DFT results

* Ba2TeCl2 [P-3m1, #164]: DFT (r2SCAN) crystallographic density Dx 4.212 g/cm³, nearest-neighbor distance averaged over all atoms 3.221 Å, length of lattice vector a 5.077 Å, unit cell dimension c 8.358 Å, ⟨dNN⟩ (Ba site, 7-fold coordination) 3.327 Å
* intermetallic ZrOsSn [P-62m, #189]: DFT (r2SCAN) crystallographic density Dx 11.45 g/cm³, nearest-neighbor distance averaged over all atoms 2.756 Å, length of lattice vector a 6.808 Å, unit cell dimension c 4.336 Å, ⟨dNN⟩ (Sn site, 9-fold coordination) 2.850 Å
* MgZrNi4 [F-43m]: DFT (r2SCAN) crystallographic density Dx 7.391 g/cm³, nearest-neighbor distance averaged over all atoms 2.533 Å, length of lattice vector a 6.803 Å, ⟨dNN⟩ (Ni site, 6-fold coordination) 2.405 Å
* ZnO [F-43m], +4.5% uniaxial strain along [001]: DFT (r2SCAN) crystallographic density Dx 5.664 g/cm³, nearest-neighbor distance averaged over all atoms 1.981 Å, min. O–1NN distance 1.981 Å, longest center-to-vertex distance in the O coordination polyhedron 1.981 Å, mean ε_trans -1.982 % [experiment: unstrained ZnO (P63mc): density 5.6 g/cm³ (pigment)]
* Pb2Zn2SSe3 [R3m]: DFT (r2SCAN) crystallographic density Dx 5.923 g/cm³, nearest-neighbor distance averaged over all atoms 2.583 Å, length of lattice vector a 4.020 Å, unit cell dimension c 48.93 Å, ⟨dNN⟩ (Pb site, 4-fold coordination) 2.954 Å
* Zn3Se2S [Cmc2_1, #36]: DFT (r2SCAN) crystallographic density Dx 4.940 g/cm³, nearest-neighbor distance averaged over all atoms 2.375 Å, length of lattice vector a 11.81 Å, unit-cell parameter b 6.812 Å, unit cell dimension c 6.455 Å, average nearest-neighbor distance around S (CN = 4) 2.339 Å
* intermetallic LaAg2Ga2 [I4/mmm, #139]: DFT (r2SCAN) crystallographic density Dx 7.790 g/cm³, nearest-neighbor distance averaged over all atoms 2.714 Å, length of lattice vector a 4.489 Å, unit cell dimension c 10.45 Å, ⟨dNN⟩ (La site, 16-fold coordination) 3.423 Å
* Pt2InZn [Pmmm]: DFT (r2SCAN) crystallographic density Dx 14.91 g/cm³, nearest-neighbor distance averaged over all atoms 2.762 Å, length of lattice vector a 2.934 Å, unit-cell parameter b 3.718 Å, unit cell dimension c 5.825 Å, ⟨dNN⟩ (In site, 12-fold coordination) 2.853 Å
* sodium bismuth sulfide (NaBiS2) [Pm, #6]: DFT-PBEsol crystallographic density Dx 5.265 g/cm³, nearest-neighbor distance averaged over all atoms 2.664 Å, length of lattice vector a 4.024 Å, unit-cell parameter b 4.024 Å, unit cell dimension c 5.767 Å, angle β between the conventional lattice vectors a and c 90.09 degrees
* intermetallic CaCu4In [F-43m, #216]: DFT (r2SCAN) crystallographic density Dx 7.291 g/cm³, nearest-neighbor distance averaged over all atoms 2.680 Å, length of lattice vector a 7.196 Å, ⟨dNN⟩ (Ca site, 16-fold coordination) 3.018 Å
* Cu2HgTiSe2Te2 [Fmm2]: DFT (r2SCAN) crystallographic density Dx 6.287 g/cm³, nearest-neighbor distance averaged over all atoms 2.503 Å, length of lattice vector a 8.409 Å, unit-cell parameter b 8.449 Å, unit cell dimension c 11.73 Å, ⟨dNN⟩ (Ti site, 4-fold coordination) 2.529 Å
* rubidium lutetium bromide (Rb3LuBr6) [R-3, #148]: DFT (r2SCAN) crystallographic density Dx 3.756 g/cm³, nearest-neighbor distance averaged over all atoms 2.953 Å, length of lattice vector a 8.497 Å, unit cell dimension c 19.32 Å, mean nearest-neighbour (NN) separation for bromine 2.749 Å